Computed values

DFT-r2SCAN run on U2MgCa3N6 (C2/m, No. 12) finished: energy above hull = 41 meV/atom, cohesive energy = 5.45 eV/atom, density = 6.82 g/cm³, formation energy with spin-orbit coupling = -1.506 eV/atom
r2SCAN+rVV10 run on Sb4Se3 (R-3m, No. 166) finished: electrons per atom (filled shells, Sb 5s) = 1.9, band centre from the Fermi level (filled shells, Sb 5s) = -9.12 eV, electrons per atom (filled shells, Sb 5p) = 2.8, band centre from the Fermi level (filled shells, Sb 5p) = -3.78 eV, electrons per atom (filled shells, Se 4p) = 4.4, band centre from the Fermi level (filled shells, Se 4p) = -3.63 eV
DFT-r2SCAN run on Cu4CaSi2 (I4/mcm, No. 140) finished: states at the Fermi level = 0.26 per eV per atom
DFT-r2SCAN run on Pd2Sr3 (P4/mbm, No. 127) finished: absorption of a small sphere in water (400 to 700 nm) = 28 μm²/μm³, absorption of a small sphere in water (700 to 1350 nm) = 6.9 μm²/μm³
r2SCAN+rVV10 run on C15H24CrN3 (R3, No. 146) finished: hole mass (along c) = 18 m_e
DFT-r2SCAN run on HfBiSbO6 (P-31c, No. 163) finished: electrons per atom (filled shells, Bi 6s) = 1.9, band centre from the valence band top (filled shells, Bi 6s) = -8.45 eV, electrons per atom (filled shells, Bi 6p) = 1.2, band centre from the valence band top (filled shells, Bi 6p) = -4.25 eV, electrons per atom (filled shells, Hf 5d) = 1.7, band centre from the valence band top (filled shells, Hf 5d) = -3.81 eV
r2SCAN+rVV10 run on GaPSe2S2 (C2, No. 5) finished: field gradient Vzz (Se) = 41.3 ×10²¹ V/m², field gradient's asymmetry (Se) = 0.97, field gradient Vzz (S) = 17.6 ×10²¹ V/m², field gradient's asymmetry (S) = 0.82, quadrupole coupling size (S) = 29.6 MHz, highest NQR line (S) = 16.4 MHz
DFT-r2SCAN run on Ti4Mo2Al3 (C2/m) finished: shear modulus = 63.1 GPa, Young's modulus = 165 GPa, Poisson ratio = 0.30, density = 5.36 g/cm³, hydrostatic bulk modulus = 140 GPa, universal anisotropy index = 0.77
DFT-r2SCAN run on Pt2Zn3Sn2 (P63/mmc) finished: permittivity at 633 nm (ε1) = -4.1, permittivity at 633 nm (ε2) = 21
r2SCAN+rVV10 run on C11H8BrN3O (P-1, No. 2) finished: electrons per atom (filled shells, N 2p) = 3.5, band centre from the valence band top (filled shells, N 2p) = -4.62 eV, electrons per atom (filled shells, Br 4p) = 5.0, band centre from the valence band top (filled shells, Br 4p) = -2.61 eV
r2SCAN+U run on VEu2BaO5 (Immm, No. 71) finished: site moments (Eu) = 6.37 μB, site moments (V) = 1.36 μB
DFT-r2SCAN run on BeIr2Ti (Fm-3m, No. 225) finished: states at Fermi level with spin-orbit coupling = 0.03 per eV per atom, cohesive energy with spin-orbit coupling = 6.18 eV/atom
r2SCAN+rVV10 run on C6H4Br2S (P2_1/c, No. 14) finished: field gradient Vzz (S) = 16.4 ×10²¹ V/m², field gradient's asymmetry (S) = 0.48, quadrupole coupling size (S) = 27.6 MHz, highest NQR line (S) = 14.3 MHz
DFT-r2SCAN run on Mg4Au5Sn (P4/mmm) finished: shear modulus = 19.3 GPa, Young's modulus = 53.9 GPa, Poisson ratio = 0.40, density = 10.9 g/cm³, hydrostatic bulk modulus = 89.6 GPa, universal anisotropy index = 1.6
DFT-r2SCAN run on K6Be4O19C6 (R-3, No. 148) finished: electron mass (in the ab plane) = 0.84 m_e, electron mass (along c) = 0.76 m_e
r2SCAN+rVV10 run on LaY4Se6 (Cmcm) finished: mean Bader charge (La) = 1.80 e, mean Bader charge (Y) = 1.76 e, mean Bader charge (Se) = -1.48 e